According to HSE06 hybrid DFT, ZrSnO4 [#88] (remark: doubtful: it includes the strain energy of another functional's geometry) has an alloy formation enthalpy from the P42/nmc parent compounds ZrO2 and SnO2 of -24.14 meV/atom.